Calculated properties

According to SOGGA11, the neutral V_As defect in Hf₂AsP (P6₃/mmc) (supercell of 32 atoms) has a DOS near EF (about ±0.4 eV) of 0.351 states/eV per atom.